DFT results

1. CdZn5STe5 (space group No. 156): DFT-PBEsol formation enthalpy -0.41 eV atom⁻¹
2. MgGeN2 (space group R3m): BLYP (remark: doubtful: it includes the strain energy of another functional's geometry) formation enthalpy -0.38 eV atom⁻¹